DFT results

[r2SCAN] V_O with 2 added H near the a-Al2O3/a-SiO2 interface, 5.2 Å into the amorphous Al2O3 from interface 1 (remark: one site in one model; one charge is only metastable; the glass itself may hold the carrier; the passivant doesn't stay bonded at the defect; includes a wider rearrangement of the stack; an unsure charge correction; the same calculation in HSE06 missed its lab check): Et − Ev (+3/+2), a-Al2O3 = -0.31 eV